First-principles data

Compound; Space group; System; Functional; Remark; Result
K2NaCrH6; Fm-3m; -; GAM; doubtful: it includes the strain energy of another functional's geometry; formation energy -0.07 eV atom⁻¹
LaLuSc2O6; Imm2; substitutional magnesium on the scandium site, substituted fraction x = 1/6; PET-OMat-S (machine-learned potential); -; energy of substitution 3.91 eV
SrAu6Ga4; P-6m2; substitutional indium on the gallium site (9-fold site), substituted fraction x = 1/12; DFT-HSE06; -; density of states N(E) averaged over approximately EF ± 0.4 eV 0.294 states/eV per atom
Ti2Pt2Se7Te; Pm; neutral platinum-on-titanium antisite (site 2 of 2), 24-atom host supercell, chemical potentials taken from the elemental phases; DFT-r2SCAN; doubtful: it includes the strain energy of another functional's geometry; formation energy 3.03 eV
(010) MnIr5 surface; Cmmm; 11.4 Å thick; DFT-PBEsol; -; vacuum work function 5.44 eV
HfZrMoRh; F-43m; neutral rhodium-on-zirconium antisite, 32-atom host supercell; DFT (LDA); -; density of states N(E) averaged over approximately EF ± 0.4 eV 0.768 states/eV per atom
ScBi2InO6; R3; substitutional lead on the bismuth site (site 2 of 2), substituted fraction x = 1/8; DFT-HSE06; -; "computed largest energy gap near the Fermi level 2.590 eV; computed E_gap (HOMO-LUMO) 1.131 eV; total magnetization of the cell 1 μB; largest on-site spin moment 0.199 μB"
AuAsTe4; C2/m; neutral tellurium interstitial, 36-atom host supercell, chemical potentials taken from the elemental phases; vdW-DF3-opt2; doubtful: it includes the strain energy of another functional's geometry; formation energy 2.06 eV
(110) Zr3Fe2Ir surface; P4/mmm; 9.0 Å thick; PBEsol+DMFT; -; "largest local d moment surviving at long times in the paramagnet 0.929 μB; largest instantaneous d-shell magnetic moment 1.990 μB; m*/m_band 1.784"
Co3AuSn2; P-3m1; -; DFT-PBEsol; -; atomic volume 14.3 Å³/atom
IrRhCuSi; F-43m; neutral vacant copper site, 32-atom host supercell, chemical potentials taken from the elemental phases; PET-OMat-S (machine-learned potential); -; formation energy -0.07 eV
YIrSn; Pnma; -; DFT-r2SCAN; -; density of states N(E) averaged over approximately EF ± 0.4 eV 0.518 states/eV per atom
(100) MnRh2Sb surface; I4/mmm; 8.2 Å thick; DFT-HSE06; -; computed energy gap 0.00 eV
AcCuF6; R-3m; (11-20) surface, 10.7 Å film; DFT-r2SCAN; -; electron affinity χ 7.86 eV
V3Pd4; Cmmm; substitutional zinc on the palladium site (15-fold site), substituted fraction x = 1/16; DFT-r2SCAN; -; density of states N(E) averaged over approximately EF ± 0.4 eV 0.805 states/eV per atom
YScN2; Pmm2; O substituting for N (site 7 of 8), 1 in 16; DFT-HSE06; -; "computed largest energy gap near the Fermi level 0.923 eV; computed E_gap (HOMO-LUMO) 0.000 eV"